Q: What does r²SCAN give for Zr8Sn2Sb (C2/m)?
A: The CIELAB lightness is 78, the a* value is 1, the yellowness (b*) is 3 and the C* (CIELAB color) is 3.